First-principles data

PBE gives In3P2Sb (P3m1, trigonal) a volume of 29.7 Å³/atom.